compound & symmetry & functional & remark & formation enthalpy [eV/atom] \\
\hline
BaCaCuAg & Amm2 & vdW-DF2 & doubtful: it includes the strain energy of another functional's geometry & -0.32 \\
KIrTe$_2$ & P$\bar{3}$m1 & HSE06 & - & -0.71 \\